With r2SCAN, with independent particles, we obtain for Fe5 P4 Ti3 (space group Pm) an imaginary refractive index k of the film at 365 nm of 2.42 and a film refractive index at 365 nm of 2.52.
With r2SCAN, with independent particles, we obtain for B3 Pd16 (space group C2/c) an imaginary refractive index k of the film at 365 nm of 2.42 and a film refractive index at 365 nm of 1.77.
Calculations on MgZn9Al2 (space group I41/amd) with r2SCAN, with independent particles yield an imaginary refractive index k of the film at 365 nm of 4.14 and a film refractive index at 365 nm of 0.85.
With r2SCAN+U with the gap of HSE06, with independent particles, we obtain for V2O3 (space group C2/c) an imaginary refractive index k of the film at 365 nm of 0.66 and a film refractive index at 365 nm of 2.41.
Calculations on CaNbO3 (space group Pnma) with r2SCAN, with independent particles yield an imaginary refractive index k of the film at 365 nm of 0.19 and a film refractive index at 365 nm of 1.99.
With r2SCAN, with independent particles, we obtain for BaGaBi2 (space group I4/mmm) an imaginary refractive index k of the film at 365 nm of 2.52 and a film refractive index at 365 nm of 2.35.
Calculations on O1 Y6 (space group Pnma) with r2SCAN, with independent particles yield an imaginary refractive index k of the film at 365 nm of 2.07 and a film refractive index at 365 nm of 1.41.
Calculations on N1 Tc2 (space group P6₃/mmc) with r2SCAN, with independent particles yield an imaginary refractive index k of the film at 365 nm of 3.79 and a film refractive index at 365 nm of 3.60.
With r2SCAN with the gap of HSE06, with independent particles, we obtain for B1 Ba1 Cu1 La1 O5 (space group P4bm) an imaginary refractive index k of the film at 365 nm of 0.35 and a film refractive index at 365 nm of 2.80.
Calculations on FeNiAs4 (space group P2/m) with r2SCAN, with independent particles yield an imaginary refractive index k of the film at 365 nm of 3.09 and a film refractive index at 365 nm of 3.63.
With r2SCAN, with independent particles, we obtain for N1 Sc3 Zn3 (space group Fd3̄m) an imaginary refractive index k of the film at 365 nm of 2.11 and a film refractive index at 365 nm of 2.56.
Calculations on Ba2 O9 V3 (space group P2₁) with r2SCAN with the gap of HSE06, with independent particles yield an imaginary refractive index k of the film at 365 nm of 0.00 and a film refractive index at 365 nm of 2.05.
Calculations on Pd2 Pt3 Sm1 (space group P6/mmm) with r2SCAN, with independent particles yield an imaginary refractive index k of the film at 365 nm of 2.81 and a film refractive index at 365 nm of 1.83.
Calculations on K2 Mg6 Pb3 (space group P6̄2m) with r2SCAN, with independent particles yield an imaginary refractive index k of the film at 365 nm of 2.96 and a film refractive index at 365 nm of 1.67.
Calculations on Hf3 Si3 Zn1 (space group C2/m) with r2SCAN, with independent particles yield an imaginary refractive index k of the film at 365 nm of 2.59 and a film refractive index at 365 nm of 3.14.
Calculations on Hg1 La3 O1 (space group Imma) with r2SCAN, with independent particles yield an imaginary refractive index k of the film at 365 nm of 1.76 and a film refractive index at 365 nm of 1.63.
With r2SCAN, with independent particles, we obtain for Ge1 Pt1 Zn1 (space group F4̄3m) an imaginary refractive index k of the film at 365 nm of 2.00 and a film refractive index at 365 nm of 2.70.
Calculations on Ca1 Cu1 O8 P2 Sr1 (space group P1̄) with r2SCAN+U with the gap of HSE06, with independent particles yield an imaginary refractive index k of the film at 365 nm of 0.00 and a film refractive index at 365 nm of 1.75.
With r2SCAN, with independent particles, we obtain for Hg1 Mg2 (space group Pnma) an imaginary refractive index k of the film at 365 nm of 3.47 and a film refractive index at 365 nm of 0.80.
With r2SCAN, with independent particles, we obtain for Hf3 O1 Zr1 (space group P1̄) an imaginary refractive index k of the film at 365 nm of 2.70 and a film refractive index at 365 nm of 2.29.
Calculations on Ba3 O9 Ru2 (space group R3̄c) with r2SCAN, with independent particles yield an imaginary refractive index k of the film at 365 nm of 0.98 and a film refractive index at 365 nm of 2.20.
With r2SCAN with the gap of HSE06, with independent particles, we obtain for Ir1 O6 Sc2 (space group P4₂/mnm) an imaginary refractive index k of the film at 365 nm of 1.30 and a film refractive index at 365 nm of 2.68.
Calculations on Dy2Tl (space group Pmmn) with r2SCAN, with independent particles yield an imaginary refractive index k of the film at 365 nm of 2.30 and a film refractive index at 365 nm of 2.60.
Calculations on Ge1 O5 Sc2 (space group C2/c) with r2SCAN with the gap of HSE06, with independent particles yield an imaginary refractive index k of the film at 365 nm of 0.00 and a film refractive index at 365 nm of 1.93.